Computed values

| formula | space group | case | functional | remark | energy of substitution [eV] |
|---|---|---|---|---|---|
| MgCu2SiS4 | Pmn21 | Mo substituting for Mg, 1 in 4 | PBEsol | - | 4.34 |
| B11 TiAu | P4/nmm | Pd substituting for Au, 1 in 16 | r2SCAN | - | -0.21 |
| RuZn₆ | Fm-3m, cubic | copper at the zinc position (Cu_Zn), site fraction 1/24 | PBEsol | - | 0.00 |
| SrTiPt₂Al | I-4m2, tetragonal | mercury at the aluminum position (Hg_Al), site fraction 1/5 | r2SCAN+SOC | - | 1.27 |
| Hf2SnS4Se2 | P-3m1 | Te substituting for Se, 1 in 8 | r2SCAN+D3(BJ)-ATM | - | 0.78 |
| WMoIr₃Co₃ | P-6m2, hexagonal | palladium at the cobalt position (Pd_Co), site fraction 1/9 | r2SCAN | - | -0.03 |
| L10 NiPt | - | silicon at the platinum position (Si_Pt), site fraction 1/16 | PBEsol | - | -1.39 |
| TiNb₄C₄ | I4/m, tetragonal | boron at the carbon position (B_C), site fraction 1/16 | WC | doubtful: it includes the strain energy of another functional's geometry | 0.30 |